Relaxed structures from a DFT study of O on Sb's site at the Al core of the 90° Shockley partial in AlSb (F-43m)

They can include metastable forms and reference structures, such as a clean host or a free molecule. Learned potentials proposed many of the starting structures, and made any amorphous part.

The defect in the dipole's cell (Al288OSb287, charge +1), relaxed in r2SCAN:
576
Lattice="21.3824 -21.4636 0.0156 23.9224 21.4636 -0.0279 0 0 17.4789" pbc="T T T"
Sb 17.067 -14.733 0.012
Al 19.601 -13.849 0.013
Al 27.128 -13.843 0.005
Sb 19.56 -11.167 0.01
Sb 27.091 -11.177 0.003
Al 22.093 -10.291 0.007
Sb 22.127 -7.61 0.009
Sb 29.617 -7.629 0.001
Al 32.126 -6.758 0.023
Al 24.654 -6.714 0.007
Sb 32.193 -4.079 0.022
Sb 17.261 -4.013 0.021
Sb 24.791 -4.031 0.006
Al 4.181 -3.122 0.021
Al 19.826 -3.123 0.009
Al 27.317 -3.119 -0.004
Sb 20.191 -0.463 0.001
Al 1.254 0.449 0.01
Sb 23.043 3.125 0.002
Sb 38.583 3.109 0.012
Sb 15.651 3.272 0
Al 25.577 4.038 0.001
Al 18.144 4.088 0.007
Al 41.112 4.05 -0.008
Sb 18.204 6.741 0.01
Sb 25.689 6.713 0.003
Sb 33.325 6.676 0.034
Al 20.704 7.618 0.003
Al 28.223 7.601 0.01
Al 35.853 7.645 -0.017
Sb 13.201 10.243 -0.012
Sb 20.716 10.284 0.008
Sb 28.253 10.281 0.005
Al 15.705 11.116 0.031
Al 23.217 11.187 0
Al 30.781 11.184 0.021
Sb 23.16 13.863 0.001
Sb 30.753 13.865 -0.007
Al 18.166 14.675 -0.005
Al 25.665 14.758 0.005
Sb 25.584 17.435 -0.024
Al 20.532 18.32 -0.009
Sb 3.821 -0.46 0.068
Al 33.307 3.967 0.089
Sb 15.677 13.777 0.077
Al 34.711 -3.273 0.216
Al 15.111 0.687 0.326
Sb 35.246 -0.66 0.736
Al 12.753 0.669 1.428
Sb 37.891 -0.652 1.936
Sb 13.297 -3.889 2.006
Al 13.242 -6.591 2.114
Sb 31.349 -0.499 2.129
Al 26.487 0.463 2.108
Al 42.804 0.482 2.15
Sb 11.944 3.169 2.063
Al 7.08 4.021 2.121
Al 9.473 7.612 2.12
Sb 18.488 -18.315 2.194
Al 21.007 -17.423 2.197
Sb 28.374 -14.772 2.163
Sb 20.873 -14.75 2.195
Al 15.748 -13.87 2.194
Al 23.394 -13.876 2.188
Sb 15.733 -11.166 2.183
Sb 23.345 -11.198 2.188
Sb 30.823 -11.197 2.167
Al 33.338 -10.365 2.184
Al 18.282 -10.276 2.194
Al 25.856 -10.3 2.194
Al 10.677 -10.206 2.207
Sb 33.327 -7.716 2.189
Sb 18.317 -7.586 2.197
Sb 25.88 -7.624 2.19
Sb 10.684 -7.494 2.193
Al 20.871 -6.711 2.192
Al 28.391 -6.734 2.183
Sb 28.498 -4.054 2.179
Sb 5.495 -4.013 2.2
Sb 21.025 -4.029 2.209
Al 38.252 -3.297 2.195
Al 31.006 -3.178 2.201
Al 15.959 -3.056 2.156
Al 23.57 -3.119 2.188
Al 8.012 -3.05 2.151
Sb 23.929 -0.452 2.168
Al 5.113 0.443 2.247
Al 19.062 0.446 2.217
Sb 4.608 3.094 2.182
Sb 19.308 3.119 2.192
Sb 26.848 3.128 2.173
Al 37.177 3.931 2.19
Al 21.817 4.027 2.19
Al 29.423 4.003 2.182
Al 14.387 4.156 2.151
Sb 21.927 6.702 2.188
Sb 29.506 6.692 2.187
Sb 37.118 6.66 2.166
Sb 14.45 6.794 2.187
Al 16.962 7.61 2.195
Al 24.439 7.613 2.188
Al 32.057 7.575 2.232
Sb 16.965 10.265 2.211
Sb 24.472 10.292 2.187
Sb 32.081 10.282 2.2
Al 19.46 11.163 2.193
Al 26.991 11.19 2.188
Sb 19.413 13.831 2.194
Sb 26.963 13.871 2.182
Al 21.901 14.746 2.187
Al 29.489 14.771 2.185
Sb 21.802 17.421 2.17
Al 24.296 18.33 2.166
Sb 23.949 21.003 2.163
Al 35.818 -6.857 2.302
Sb 16.565 -0.444 2.252
Sb 34.536 3.053 2.324
Sb 35.79 -4.203 2.429
Sb 7.713 -0.39 2.392
Al 33.793 0.469 2.66
Sb 12.792 -0.417 3.946
Al 38.904 0.482 4.235
Sb 14.492 -7.507 4.338
Al 12.146 -3.006 4.265
Sb 27.602 -0.46 4.331
Sb 41.495 -0.448 4.275
Al 30.104 0.464 4.258
Sb 15.557 3.114 4.312
Al 41.107 4.043 4.344
Al 10.737 4.104 4.274
Sb 10.719 6.76 4.296
Al 20.547 18.345 4.347
Sb 22.258 -18.341 4.383
Al 24.762 -17.448 4.386
Sb 24.634 -14.779 4.378
Sb 17.06 -14.741 4.376
Al 19.597 -13.859 4.378
Al 27.142 -13.909 4.372
Sb 11.944 -11.157 4.389
Sb 19.556 -11.178 4.375
Sb 27.081 -11.235 4.371
Al 22.091 -10.303 4.373
Al 29.577 -10.344 4.358
Al 14.475 -10.217 4.365
Sb 29.57 -7.687 4.367
Sb 22.124 -7.623 4.371
Al 32.086 -6.897 4.374
Al 17.06 -6.653 4.382
Al 24.647 -6.718 4.37
Al 9.433 -6.528 4.392
Sb 32.088 -4.259 4.364
Sb 39.483 -4.095 4.405
Sb 17.157 -3.964 4.391
Sb 24.791 -4.041 4.364
Sb 9.459 -3.801 4.395
Al 4.162 -3.136 4.385
Al 19.761 -3.106 4.379
Al 27.309 -3.134 4.361
Sb 3.791 -0.47 4.378
Sb 20.172 -0.449 4.449
Al 15.29 0.43 4.409
Al 1.262 0.457 4.356
Al 22.729 0.454 4.387
Sb 23.055 3.123 4.368
Sb 30.672 3.098 4.393
Sb 38.555 3.147 4.361
Sb 8.246 3.222 4.359
Al 18.061 4.01 4.365
Al 25.59 4.034 4.359
Sb 18.168 6.683 4.376
Sb 25.705 6.716 4.365
Sb 33.32 6.655 4.443
Al 13.21 7.639 4.367
Al 20.674 7.584 4.37
Al 28.238 7.617 4.366
Al 35.864 7.593 4.374
Sb 13.199 10.287 4.374
Sb 20.703 10.256 4.371
Sb 28.283 10.307 4.366
Al 15.717 11.109 4.402
Al 23.205 11.172 4.371
Al 30.817 11.227 4.377
Sb 15.698 13.759 4.446
Sb 23.165 13.849 4.365
Sb 30.825 13.93 4.366
Al 18.168 14.697 4.386
Al 25.674 14.746 4.363
Sb 25.573 17.421 4.353
Al 33.292 3.948 4.511
Al 34.505 -3.3 4.605
Al 8.838 0.634 4.695
Sb 34.009 -0.675 5.143
Al 11.195 0.645 5.778
Sb 31.354 -0.669 6.313
Sb 11.917 3.155 6.441
Sb 30.826 -11.199 6.543
Al 13.24 -6.593 6.548
Sb 21.041 -4.036 6.537
Al 30.957 -3.302 6.538
Al 23.584 -3.124 6.547
Sb 37.9 -0.496 6.469
Al 26.472 0.48 6.538
Al 42.782 0.468 6.468
Al 14.408 4.041 6.508
Al 21.807 4.015 6.546
Sb 14.434 6.706 6.531
Al 9.479 7.604 6.498
Al 24.437 7.599 6.549
Al 26.989 11.174 6.55
Sb 26.952 13.852 6.545
Al 29.476 14.745 6.548
Al 21.902 14.751 6.542
Sb 21.806 17.431 6.534
Al 24.302 18.339 6.538
Sb 23.966 21.015 6.516
Sb 18.463 -18.326 6.561
Al 20.99 -17.437 6.569
Sb 20.862 -14.76 6.567
Sb 28.372 -14.768 6.581
Al 23.384 -13.887 6.57
Al 15.791 -13.823 6.564
Sb 23.333 -11.208 6.563
Sb 15.754 -11.133 6.552
Al 18.3 -10.265 6.56
Al 25.844 -10.315 6.55
Al 33.331 -10.335 6.574
Al 10.679 -10.21 6.58
Sb 33.323 -7.684 6.585
Sb 18.333 -7.584 6.555
Sb 25.861 -7.643 6.555
Sb 10.685 -7.499 6.579
Al 28.371 -6.771 6.554
Al 35.826 -6.847 6.639
Al 20.884 -6.711 6.557
Sb 28.448 -4.105 6.555
Sb 5.472 -4.046 6.571
Sb 13.29 -3.889 6.55
Al 38.213 -3.181 6.562
Al 15.919 -3.031 6.601
Sb 23.953 -0.46 6.56
Al 4.9 0.432 6.613
Al 18.86 0.454 6.616
Sb 4.604 3.104 6.563
Sb 19.284 3.112 6.551
Sb 26.83 3.143 6.553
Al 7.086 4.027 6.594
Al 29.388 4.037 6.552
Al 37.272 4.054 6.588
Sb 21.921 6.693 6.552
Sb 29.494 6.718 6.559
Sb 37.175 6.748 6.573
Al 16.939 7.58 6.56
Al 32.04 7.608 6.599
Sb 16.956 10.241 6.583
Sb 24.469 10.278 6.551
Sb 32.075 10.305 6.571
Al 19.457 11.137 6.555
Sb 19.423 13.803 6.553
Sb 35.801 -4.192 6.717
Al 7.977 -3.075 6.665
Sb 7.39 -0.461 6.671
Sb 34.742 3.104 6.701
Sb 16.251 -0.365 6.756
Al 35.471 0.515 7.022
Sb 11.156 -0.44 8.295
Al 11.761 -3.022 8.641
Al 30.366 0.463 8.615
Al 39.146 0.464 8.604
Al 10.736 4.07 8.637
Al 27.128 -13.844 8.742
Sb 19.56 -11.167 8.748
Sb 27.09 -11.178 8.74
Al 22.093 -10.291 8.748
Al 29.6 -10.298 8.727
Al 14.48 -10.24 8.744
Sb 22.127 -7.609 8.746
Sb 29.617 -7.629 8.74
Sb 14.506 -7.547 8.727
Al 17.08 -6.688 8.749
Al 24.654 -6.713 8.742
Sb 39.463 -4.125 8.719
Sb 17.271 -4.013 8.704
Sb 24.791 -4.031 8.739
Al 19.834 -3.122 8.728
Al 27.317 -3.118 8.734
Sb 20.195 -0.462 8.73
Sb 27.777 -0.456 8.66
Sb 41.649 -0.46 8.683
Al 22.719 0.461 8.72
Sb 23.044 3.126 8.734
Sb 30.705 3.124 8.711
Sb 15.658 3.281 8.724
Al 25.579 4.04 8.736
Al 18.151 4.093 8.738
Al 41.111 4.051 8.731
Sb 10.706 6.727 8.679
Sb 18.206 6.745 8.745
Sb 25.69 6.715 8.74
Al 13.209 7.591 8.713
Al 20.707 7.62 8.739
Al 28.224 7.603 8.746
Sb 13.202 10.244 8.725
Sb 20.717 10.286 8.744
Sb 28.255 10.283 8.741
Al 23.218 11.188 8.734
Sb 23.161 13.863 8.727
Sb 30.756 13.869 8.747
Al 18.166 14.675 8.728
Al 25.666 14.757 8.719
Sb 25.587 17.434 8.731
Al 20.532 18.32 8.715
Sb 22.253 -18.346 8.758
Al 24.763 -17.47 8.773
Sb 24.642 -14.788 8.756
Sb 17.067 -14.732 8.751
Al 19.601 -13.849 8.753
Sb 11.918 -11.084 8.809
Al 32.125 -6.758 8.763
Al 9.359 -6.646 8.774
Sb 32.192 -4.079 8.762
Al 4.185 -3.124 8.757
Al 1.244 0.447 8.776
Sb 8.308 3.029 8.763
Sb 38.582 3.11 8.754
Al 33.307 3.968 8.832
Sb 33.325 6.677 8.78
Al 35.853 7.646 8.765
Al 15.705 11.117 8.766
Al 30.783 11.188 8.754
Sb 15.677 13.777 8.812
Sb 3.808 -0.466 8.854
Al 8.655 0.315 8.873
Sb 9.248 -3.99 9.001
Al 34.71 -3.273 8.954
Al 15.148 0.691 9.024
Sb 35.246 -0.66 9.473
Al 12.782 0.695 10.072
Sb 13.435 -3.892 10.671
Sb 37.891 -0.655 10.672
Al 26.49 0.468 10.846
Sb 11.964 3.173 10.796
Sb 18.485 -18.315 10.934
Al 21.003 -17.423 10.939
Sb 28.367 -14.75 10.912
Sb 20.873 -14.75 10.934
Al 15.753 -13.872 10.938
Al 23.393 -13.875 10.935
Sb 15.744 -11.169 10.929
Sb 23.345 -11.197 10.929
Sb 30.824 -11.195 10.907
Al 33.34 -10.365 10.922
Al 18.291 -10.277 10.937
Al 25.854 -10.294 10.928
Sb 33.328 -7.716 10.928
Sb 18.333 -7.585 10.94
Sb 25.881 -7.619 10.926
Al 20.883 -6.706 10.932
Al 28.392 -6.732 10.922
Al 13.226 -6.586 10.891
Sb 28.497 -4.052 10.92
Sb 21.032 -4.025 10.935
Al 38.253 -3.3 10.929
Al 31.005 -3.177 10.942
Al 23.576 -3.116 10.922
Al 16.084 -3.034 10.872
Sb 31.349 -0.499 10.87
Sb 23.932 -0.448 10.904
Al 42.786 0.482 10.89
Sb 4.633 3.045 10.936
Sb 19.32 3.132 10.925
Sb 26.851 3.134 10.91
Al 37.178 3.923 10.936
Al 21.828 4.031 10.925
Al 29.426 4.012 10.921
Al 7.072 4.052 10.888
Al 14.404 4.166 10.878
Sb 21.928 6.703 10.926
Sb 29.511 6.705 10.926
Sb 37.126 6.651 10.924
Sb 14.453 6.802 10.921
Al 9.474 7.615 10.86
Al 16.966 7.614 10.93
Al 24.438 7.608 10.925
Sb 16.964 10.267 10.947
Sb 24.461 10.283 10.924
Sb 32.083 10.309 10.944
Al 19.459 11.162 10.928
Al 26.978 11.174 10.921
Sb 19.408 13.829 10.928
Sb 26.906 13.846 10.911
Al 21.896 14.741 10.916
Al 29.412 14.746 10.91
Sb 21.774 17.414 10.901
Al 24.258 18.326 10.894
Sb 23.921 20.997 10.91
Al 10.645 -10.09 11.012
Al 35.82 -6.858 11.039
Sb 5.434 -4.05 10.989
Sb 16.591 -0.409 10.982
Al 5.158 0.371 11.039
Al 19.09 0.461 10.951
Al 32.063 7.592 10.973
Sb 10.592 -7.302 11.067
Sb 34.536 3.052 11.066
Sb 35.79 -4.204 11.166
Sb 7.782 -0.579 11.269
Al 33.793 0.467 11.4
Al 7.988 -3.355 11.491
Sb 12.87 -0.233 12.661
Al 13.038 -2.785 12.989
Sb 41.484 -0.453 13.016
Al 30.105 0.468 12.998
Al 38.898 0.472 12.975
Al 10.753 4.106 13.011
Sb 10.724 6.761 13.033
Sb 22.26 -18.339 13.122
Al 24.775 -17.473 13.125
Sb 24.637 -14.795 13.117
Sb 17.066 -14.745 13.116
Al 19.6 -13.859 13.117
Al 27.13 -13.886 13.111
Sb 19.565 -11.179 13.114
Sb 27.076 -11.218 13.11
Sb 11.941 -11.124 13.129
Al 22.096 -10.297 13.113
Al 29.578 -10.342 13.098
Al 14.484 -10.216 13.105
Sb 29.571 -7.685 13.107
Sb 22.132 -7.618 13.111
Sb 14.51 -7.504 13.078
Al 32.088 -6.897 13.114
Al 24.654 -6.714 13.109
Al 17.082 -6.649 13.122
Al 9.086 -6.066 13.137
Sb 32.089 -4.259 13.103
O 8.536 -4.209 13.148
Sb 39.473 -4.098 13.144
Sb 17.21 -3.957 13.133
Sb 24.788 -4.036 13.105
Al 4.048 -3.182 13.122
Al 19.803 -3.097 13.12
Al 27.308 -3.13 13.101
Sb 3.75 -0.507 13.117
Sb 27.602 -0.456 13.071
Al 1.238 0.459 13.095
Al 22.739 0.46 13.128
Sb 23.061 3.128 13.108
Sb 30.673 3.104 13.133
Sb 38.558 3.135 13.101
Sb 8.261 3.233 13.098
Sb 15.598 3.187 13.055
Al 18.103 4.042 13.106
Al 25.596 4.039 13.099
Al 41.105 4.04 13.083
Sb 18.178 6.706 13.116
Sb 25.708 6.721 13.105
Al 13.214 7.641 13.105
Al 20.683 7.591 13.11
Al 28.242 7.625 13.106
Al 35.86 7.61 13.114
Sb 13.2 10.288 13.113
Sb 20.697 10.259 13.11
Sb 28.278 10.318 13.106
Al 15.719 11.109 13.142
Al 23.198 11.164 13.11
Al 30.816 11.234 13.117
Sb 23.136 13.836 13.105
Sb 30.728 13.949 13.106
Al 18.17 14.695 13.125
Al 25.638 14.726 13.102
Sb 25.481 17.395 13.091
Al 20.535 18.341 13.086
Sb 20.182 -0.437 13.191
Al 15.389 0.527 13.154
Sb 33.322 6.663 13.182
Sb 15.699 13.758 13.186
Al 34.508 -3.302 13.345
Al 33.293 3.952 13.25
Al 8.867 0.658 13.446
Sb 34.011 -0.677 13.883
Al 11.212 0.663 14.567
Al 7.932 -3.4 14.822
Sb 31.355 -0.669 15.051
Sb 10.589 -7.311 15.184
Sb 37.9 -0.5 15.213
Al 42.769 0.467 15.207
Sb 11.941 3.174 15.18
Al 9.483 7.604 15.236
Sb 18.461 -18.327 15.299
Al 20.987 -17.436 15.305
Sb 20.862 -14.76 15.306
Sb 28.367 -14.742 15.311
Al 23.385 -13.886 15.301
Al 15.797 -13.826 15.3
Sb 23.334 -11.207 15.301
Sb 30.828 -11.198 15.282
Sb 15.764 -11.136 15.286
Al 18.309 -10.266 15.296
Al 25.843 -10.309 15.294
Al 33.333 -10.336 15.315
Al 10.643 -10.098 15.253
Sb 33.324 -7.684 15.325
Sb 18.349 -7.584 15.291
Sb 25.861 -7.638 15.297
Al 28.373 -6.77 15.294
Al 20.896 -6.707 15.296
Al 13.222 -6.59 15.251
Sb 5.385 -4.096 15.267
Sb 28.447 -4.103 15.294
Sb 21.044 -4.031 15.294
Sb 13.407 -3.885 15.346
Al 30.958 -3.302 15.277
Al 38.215 -3.184 15.307
Al 23.586 -3.122 15.294
Sb 7.446 -0.682 15.277
Sb 23.954 -0.457 15.304
Al 4.971 0.366 15.295
Al 26.474 0.484 15.28
Sb 4.627 3.058 15.287
Sb 19.292 3.12 15.299
Sb 26.832 3.147 15.295
Al 21.814 4.015 15.29
Al 29.391 4.044 15.292
Al 37.274 4.046 15.32
Al 7.077 4.062 15.304
Al 14.429 4.058 15.262
Sb 14.437 6.719 15.276
Sb 21.919 6.691 15.294
Sb 29.498 6.728 15.299
Sb 37.183 6.738 15.294
Al 16.944 7.586 15.305
Al 24.434 7.591 15.291
Al 32.045 7.622 15.336
Sb 16.956 10.245 15.326
Sb 24.454 10.265 15.293
Sb 32.074 10.329 15.307
Al 19.456 11.137 15.299
Al 26.971 11.151 15.295
Sb 19.419 13.802 15.298
Sb 26.888 13.82 15.295
Al 21.897 14.747 15.292
Al 29.392 14.708 15.303
Sb 21.778 17.425 15.281
Al 24.265 18.336 15.287
Sb 23.947 21.012 15.251
Al 35.829 -6.848 15.38
Al 16.027 -3.003 15.362
Al 18.872 0.465 15.364
Sb 34.742 3.102 15.439
Sb 35.803 -4.194 15.459
Sb 16.259 -0.333 15.515
Al 35.471 0.513 15.763
Sb 11.181 -0.428 17.059
Sb 9.239 -3.997 17.262
Al 11.765 -3.021 17.346
Al 39.147 0.464 17.346
Sb 14.506 -7.547 17.428
Sb 27.777 -0.456 17.4
Sb 41.65 -0.46 17.429
Al 30.366 0.463 17.353
Sb 8.3 3.025 17.429
Sb 30.705 3.123 17.45
Al 10.734 4.064 17.372
Sb 10.704 6.723 17.418
Sb 22.254 -18.345 17.488
Al 24.764 -17.469 17.479
Sb 24.643 -14.787 17.482
Sb 11.917 -11.085 17.457
Al 29.6 -10.299 17.467
Al 14.479 -10.24 17.467
Al 9.356 -6.653 17.48
Al 17.079 -6.688 17.47
Sb 39.464 -4.125 17.468
Al 8.644 0.31 17.473
Al 22.716 0.46 17.465
Al 13.207 7.59 17.459
